Calculated properties

We ran DFT (LDA) on AlB3P4 (P-43m) and found that its electron band mass is 0.33 mₑ. When YSc2Ga2N5 (Imm2) (+1.6% uniaxial strain along [001]) is calculated with DFT (r2SCAN), the electron band mass is 0.36 mₑ. When cinnabar-type HgO is calculated with PBE+D3(BJ), the electron band mass is 1.88 mₑ. We ran DFT-PBE on Cd<sub>2</sub>CsF<sub>6</sub>Rb (Fm-3m) and found that its electron band mass is 0.42 mₑ. When RbKNb2O6 (P4/mmm) (-0.8% uniaxial strain along [001]) is calculated with TPSS, the electron band mass is 0.39 mₑ. We ran DFT-PBEsol on Ba<sub>2</sub>HfO<sub>6</sub>Zr (P4/mmm) and found that its electron band mass is 0.48 mₑ. Experimentally, SnO2 (P42/mnm) has an electron mass of 0.3 m_e (density-of-states). When SnO2 (P3221) is calculated with GLLB-SC, the electron band mass is 0.40 mₑ. When Bi3AlO6 (#44) is calculated with DFT-PBEsol, the electron band mass is 0.75 mₑ.